With vdW-DF-cx, we obtain for γ-CuBr (F-43m, No. 216) a formation energy of -0.2 eV/atom. In experiments on it, the formation enthalpy is -25 kcal/mol, or -0.542 eV/atom (298 K).